Pt₂MnHf (space group No. 123)
functional: PET-OMat-S (machine-learned potential)
remark: without LO-TO splitting
top zone-centre optical mode: 207 1/cm

LaZn2In (space group Pmma)
functional: PET-OMat-S (machine-learned potential)
remark: without LO-TO splitting
top zone-centre optical mode: 182 1/cm